Calculated properties

With PBEsol+DMFT, we obtain for Ir substituting for Ge in A15 Nb3Ge (Pm-3n) (25% Ir) a maximum long-time d-shell magnetic moment in the paramagnetic phase of 0.126 μB and a largest instantaneous d-electron local moment of 1.731 μB.

With r2SCAN, we obtain for a Co dopant on a Cr site in CrIr$_{7}$ (Fm$\bar{3}$m, cubic) (1 of 4 replaced) (remark: doubtful) a total spin moment per cell of 8.147 μB.

Calculations on a neutral Se vacancy (next to 2 Ba and 4 Ca) in Ba$_{3}$CaSe$_{4}$ (P4/mmm, tetragonal) (simulation box of 32 atoms) with HSE06 yield a calculated largest E$_{g}$ near the Fermi energy of 2.202 eV and a calculated HOMO-LUMO energy gap ΔE$_{HL}$ of 0.112 eV.

With r2SCAN, we obtain for a Ti$_{3}$Cu$_{4}$Al$_{2}$(11$\bar{2}$0) slab (P$\bar{3}$m1, trigonal) (8.5 Å thin film) a total magnetic moment per atom of 0.29 μB/atom.